{"compound": "Rb2PdCuF6", "space_group": "Fm-3m", "method": "r2SCAN+rVV10", "E_f [eV atom⁻¹]": -2.28}
{"compound": "Ga2Al2N3Sb", "space_group": "Amm2", "method": "DFT-PBEsol", "calculated band gap [eV]": 0.00}
{"compound": "LaRu2GeP", "space_group": "I4mm", "system": "(001)-plane biaxial strain: -1%", "method": "SevenNet-0 (machine-learned potential)", "total energy per atom referenced to zero strain [meV/atom]": 2.339, "mean in-plane stress σ_∥ (positive = tensile) [GPa]": -2.034}
{"compound": "Cu2CdTiS4", "space_group": "I-42m", "method": "DFT-PBEsol", "E_f [eV atom⁻¹]": -0.73}
{"compound": "Ca2MgNAs", "space_group": "P4/mmm", "method": "SevenNet-0 (machine-learned potential)", "average volume per atom [Å^3/atom]": 19.6}
{"compound": "Rb2HfCl4Br2", "space_group": "I4/mmm", "method": "DFT-PBEsol", "E_f [eV atom⁻¹]": -1.96}
{"compound": "Pt4AuCu", "space_group": "P4/mmm", "method": "PET-MAD-S 1.6 (machine-learned potential)", "shear modulus (VRH average) [GPa]": 51.71, "VRH-averaged elastic modulus E [GPa]": 142.7, "elastic constant C11 [GPa]": 303.4, "elastic constant C12 [GPa]": 145.3, "elastic constant C13 [GPa]": 161.4, "elastic constant C33 [GPa]": 248.7}
{"compound": "Y2HfNiCu2Al3", "space_group": "Amm2", "method": "DFT (LDA)", "remark": "doubtful: it relaxed to a cell whose proportions differ from the given one's by over 8%", "E_f [eV atom⁻¹]": -0.51}